Q: What does DFT (r2SCAN) give for SrOsB in #129?
A: The net magnetic moment is 0.0 μB/atom.

Q: What does DFT (r2SCAN) give for PrMg2Rh2Zn2 in P42/mnm (remark: 4f moments left out)?
A: The net magnetic moment is 0.0 μB/atom.

Q: What does DFT (r2SCAN) give for (CNCl)(CCl$_{4}$) in #11?
A: The volume is 27 Å³/atom.

Q: What does hybrid DFT (HSE06) give for LiFe$_{5}$O$_{8}$ in #160?
A: The theoretical least direct gap is 3.02 eV and the density is 4.72 g/cm³.
When Li0.5Fe2.5O4 (P4332) is measured, the density is 4.75 g/cm³ (ordered structure, x-ray).

Q: What does r²SCAN+U give for La$_{2}$MnGeO$_{6}$ in #201?
A: The theoretical least direct gap is 2.35 eV.

Q: What does DFT-PBEsol give for SmAu2Ge2 in I4/mmm, no. 139?
A: The volume is 20 Å³/atom.

Q: What does DFT-PBE give for HgIn$_{2}$Se$_{4}$ in #82?
A: The density is 5.80 g/cm³, the energy above competing phases is -25 meV/atom and the cohesive energy is 2.65 eV/atom.
As measured, it has a density of 6.3 g/cm³ (defect chalcopyrite).

Q: What does hybrid DFT (HSE06) give for MnNi$_{3}$N in #47?
A: The theoretical band gap is 0.0 eV.

Q: What does DFT (r2SCAN) give for Mg5Rh3Sb in Fmm2?
A: The density is 5.80 g/cm³, the energy above competing phases is 46 meV/atom, the cohesive energy is 3.51 eV/atom and the states at Fermi level is 0.52 per eV per atom.

Task: estimate the DFT-PBE result for TbMn2Si2 in I4/mmm (remark: 4f moments left out).
Answer: largest atomic moment 1.90 μB, magnetisation 0.00 T, size of the spin polarisation at Fermi level 0.0 % and lead of parallel spins over the best other order -14 meV per magnetic atom
In experiments on it, the ordered moment is 9 μB (for Tb) and the saturation moment per atom is 1.12 μB (ThCr2Si2 type, powder, 4.2 K, at 20 kOe, Faraday method).

Task: estimate the hybrid DFT (HSE06) result for Cs$_{2}$O in #58.
Answer: theoretical band gap 2.4 eV
As measured, Cs2O (R-3m) has a band gap of 2.0 eV (approximate).

Q: What does r²SCAN+rVV10 give for RbAgCuF6 in C2/c, no. 15?
A: The theoretical band gap is 1.0 eV.

Q: What does r²SCAN+U give for Cd$_{2}$FeSbO$_{6}$ in #146?
A: The density is 6.69 g/cm³ and the energy above competing phases is -3 meV/atom.

Task: estimate the r²SCAN+U result for K2Co2O5 in C2/c.
Answer: net magnetic moment 0.0 μB/atom

Q: What does r²SCAN+rVV10 give for NaGaGe$_{2}$O$_{6}$ pyroxene?
A: The bulk modulus is 102 GPa.

Q: What does DFT (r2SCAN) give for Y2MnCo2 in Immm?
A: The density is 6.18 g/cm³, the cohesive energy is 4.27 eV/atom and the states at Fermi level is 0.50 per eV per atom.